DFT results

Within PET-MAD, cubic La3TlN (space group Pm-3m, cubic) (temperature: 1200) is found to have a difference between the largest and the smallest expansion along the cell's axes, from 300 K to 1200 K, in dynamics under a universal potential of 0.0 10⁻⁶/K.